First-principles data

formula	case	functional	remark	¹⁷O quadrupolar coupling constant C_Q [MHz]
low-density amorphous InGaZnO4 (5.24 g/cm³)	O atom (bonded to 1 In, 1 Ga and 1 Zn; 3.32 Å from the defect) at an O vacancy holding one H (charge -1; as H on metal; the missing O was bonded to 2 Ga and 1 Zn; nearest metals Ga at 1.8 Å, Ga at 1.9 Å, Zn at 2.4 Å, Zn at 3.1 Å and Zn at 3.3 Å)	LAK on r²SCAN geometries	such values missed their lab check; a learned potential made the glass; metals trap two of the electrons, and in HSE06 such forms are almost never as stable as charge +1	5.03